{"formula": "PtGaGe", "sg": "F-43m", "xc": "GGA-PBEsol", "bulk modulus [GPa]": 131}
{"formula": "Cr3Bi2", "sg": "#166", "xc": "PET-OMat-S (machine-learned potential)", "bulk modulus [GPa]": 68}
{"formula": "Fe5SiAs", "sg": "#123", "xc": "GGA-PBEsol", "bulk modulus [GPa]": 195}
{"formula": "Pd9Mg2Cd", "sg": "#164", "xc": "SevenNet-0 (machine-learned potential)", "bulk modulus [GPa]": 128}